Simulation summary

| crystal | case | functional | remark | result |
|---|---|---|---|---|
| amorphous InGaZnO4 of low density (5.53 g/cm³) | O atom (neighbours Ga at 1.81 Å (which has 4 O), Zn at 2.11 Å (4 O), In at 2.24 Å (4 O), In at 2.49 Å (5 O); 2.14 Å from the defect) at an O vacancy (charge +2; the missing O was bonded to 2 In and 1 Ga; nearest metals In at 2.2 Å, Ga at 2.3 Å, In at 2.4 Å, In at 3.3 Å and Ga at 3.6 Å) | r2SCAN | such values missed their lab check; a learned potential made the glass | C_Q (e²qQ/h) of ¹⁷O 3.55 MHz; quadrupole asymmetry parameter η 0.46 |
| amorphous ternary oxide containing indium and gallium in a mole ratio of 3 to 1 | O atom (bonded to 3 In at 2.06 to 2.11 Å) (the higher in coupling of 2 such), quenched structure 2, no defects | r2SCAN | such values missed their lab check; a learned potential made the glass | C_Q (e²qQ/h) of ¹⁷O 5.56 MHz; quadrupole asymmetry parameter η 0.44 |
| amorphous In-Ga-Zn-O (In:Ga:Zn = 1:2:1) | O atom (bonded to 1 In, 2 Ga and 1 Zn; 3.19 Å from the defect) at an O vacancy holding one H (charge +1; as H on metal; the missing O was bonded to 1 Ga and 3 Zn; nearest metals Zn at 1.7 Å, Zn at 1.9 Å, Zn at 2.1 Å, Ga at 2.7 Å and In at 3.5 Å) | LAK on r2SCAN geometries | such values missed their lab check; a learned potential made the glass | C_Q (e²qQ/h) of ¹⁷O 1.42 MHz |